Simulation summary

| Formula | Space group | System | Functional | Result |
|---|---|---|---|---|
| trigonal MnFeGe | #164 | - | DFT (r2SCAN) | rate of change of the top mode's frequency with pressure 3.4 cm-1/GPa; mode Grüneisen parameter γ of the highest optical phonon 1.08; lowest mode gamma of vibrations at 50 cm-1 or higher 0.99; bulk modulus of elasticity 87 GPa |
| hexagonal LiSrP | #194 | at 600 K | DFT (r2SCAN) | lattice thermal conductivity κL in the a direction 1.8 W/(m K); phonon thermal conductivity along b 1.8 W/(m K); c-axis lattice thermal conductivity 1.7 W/(m K) |